With HSE06, we obtain for InAl6P7 [Imm2] a mean atomic volume of 21.2 Å3/atom. With SG4, we obtain for PbZn4Te5 [Imm2] a mean atomic volume of 30.7 Å3/atom. With r²SCAN, we obtain for NbIrCo2 [P4/mmm] an intrinsic resistivity at 300 K of 10.7 μΩ-cm. With r²SCAN, we obtain for Heusler HfCo2Ga (-3% uniaxial strain along [111], other dimensions held) a nearest-neighbor distance averaged over all atoms of 2.508 Å, a min. Co–1NN distance of 2.501 Å and a largest Co–ligand distance in the first coordination shell of 2.588 Å. Calculations on Ti2VZn [Cmmm] with HSE06 yield a mean atomic volume of 15.4 Å3/atom. With AM05, we obtain for CdLu2SiO6 [R-3] an effective mass of electrons of 0.38 mₑ. With r²SCAN, we obtain for MgLuNO [Pmma] a frequency of the lowest Γ-point optical mode (negative values denote imaginary frequencies) of 75.07 cm⁻¹, an ε_∞ (isotropic average) of 4.562 and an orientationally averaged refractive index in the long-wavelength limit of 2.136. With r2SCAN+SOC, we obtain for Hg2SnPbAs4 [I-42m] a mean atomic volume of 29.1 Å3/atom. With r²SCAN, we obtain for antimony telluride [P2_1/m] a frequency of the lowest Γ-point optical mode (negative values denote imaginary frequencies) of 33.40 cm⁻¹. Calculations on cubic magnesium silicide (+2% biaxial strain in the (111) plane) with HSE06 yield a calculated electronic band gap of 0.49 eV. When unstrained Mg2Si (cubic, Fm-3m) is measured, the band gap is 0.77 eV. With r²SCAN, we obtain for ordered AuHgScTe0.5S2.5 [P1] (remark: without LO-TO splitting) an ω_max(Γ) of 362 cm⁻¹. With HISS, we obtain for RuPd2NiGe2 [P-4m2] a frequency of the lowest Γ-point optical mode (negative values denote imaginary frequencies) of 81.35 cm⁻¹.